Computed values

transition-state theory on r²SCAN+rVV10 gives the etch step (*O)2SiF2 + HF(g) + NH3(g) → (*O)SiF3 + *OH + NH3(g) (HF breaking the Si-O back bond, with NH3 as the proton's relay; once the site has reacted with 1 HF) on a-SiO$_2$ surface, OH coverage 4.1 nm⁻² (starting geometry around one Si atom: Si-F bonds of 1.57 and 1.58 Å, Si-O bonds of 1.59 and 1.61 Å, in a cell of 1.45 nm²) (remark: this method missed its lab check on barriers; a higher saddle may lie on the way; one patch of a glass that a learned potential made; one site of one small amorphous model; the products lie above the transition state; the surface is metastable, as it has a lower form) a log10 k$_{ads}$→TS (s⁻¹) at 25 °C, adsorbed state as reactant of 2.7, a log10 k$_{ads}$→TS (s⁻¹) at 250 °C, adsorbed state as reactant of 6.8 and a log10 k$_{ads}$→TS (s⁻¹) at 600 °C, adsorbed state as reactant of 9.0.